First-principles data

revM06 gives CaAu₂Se₂ (space group No. 164) a calculated band-gap energy of 0.58 eV.
HSE06@PBE predicts that BAlN2 (space group Pca21) has a calculated band-gap energy of 6.03 eV.
HSE06 gives Co₂BiAsS₂ (space group No. 4) a calculated band-gap energy of 1.16 eV.
r2SCANh gives Pt₄SnS₆Se₄ (space group No. 156) (external pressure of 0.5 GPa) a calculated band-gap energy of 0.76 eV.
TASK predicts that ordered Sr₀.₈Ca₀.₂S (space group No. 139) has a calculated band-gap energy of 3.94 eV.
LAK predicts that Ti2V2C3 (space group R3m) (+1% biaxial strain in the (0001) plane) has a calculated band-gap energy of 0.00 eV.
r2SCAN predicts that BiAs₃Se₆ (space group No. 11) (biaxial ε∥ = +0.75%, (001) plane) has a calculated band-gap energy of 0.65 eV.
HSE06 gives Pt₄AgPdSi₂ (space group No. 8) a calculated band-gap energy of 0.00 eV.